compound, space group, system, method, remark, harmonic mean of the directional hole effective masses [m₀]
LiH₃NI, P2₁, -, rev-vdW-DF2, doubtful, 1.068
C₃₈H₄₀Cl₆N₆O₂S₂, P1̄, -, mBEEF, -, 1.041
Kr, Fm3̄m, at 6 gigapascals, DFT-LDA, doubtful, 1.000
YAsO₄, P2₁/c, -, vdW-DF-cx, -, 1.338